Simulation summary

compound; symmetry; system; method; remark; result
ZrTi3Si4O16; C2; -; HSE06; -; calculated energy gap 4.1 eV
Ta3Mo5; I4mm; neutral Ta vacancy (next to 8 Mo and 6 Ta), 32-atom cell; r2SCAN; -; DOS near EF (about ±0.4 eV) 0.606 states/eV per atom
TaPt2; Pnma; -; EAM (force field); doubtful: it relaxed to a cell whose proportions differ from the given one's by over 8%; softest optical mode frequency at q = 0 (negative if unstable) 31.57 cm^-1
tetragonal Pd2Ni; I4/mmm; (001)-oriented surface, film 16.3 angstroms in thickness; r2SCAN; -; "DOS near EF (about ±0.2 eV) 0.996 states/eV per atom; spin polarization near EF -70.45 %; maximum local spin moment 1.042 μ_B"